First-principles data

HSE06 run on C8 O4 Se2 (Pnnm, orthorhombic) finished: theoretical smallest direct gap = 2.04 eV
HSE06 run on Ba2 Sn1 Te3 (P-3m1, trigonal) finished: theoretical smallest direct gap = 1.95 eV
HSE06 run on Cd1 Mg2 S4 Zn1 (I-42m, tetragonal) finished: theoretical smallest direct gap = 3.47 eV
HSE06 run on Cd1 Mg3 S4 (Cmmm, orthorhombic) finished: theoretical smallest direct gap = 2.74 eV